Simulation summary

- lone N atom on free-standing monolayer h-BN with a hexagonal hole made by removing the six atoms of one ring: r2SCAN+rVV10 (remark: r2SCAN+rVV10 missed the one such barrier measured; the atom falls into the opening, which then holds it; leaving the opening costs more; changing places with one of the sheet's atoms may be far easier) activation barrier for migration from the landing site through the 2D layer 0.00 eV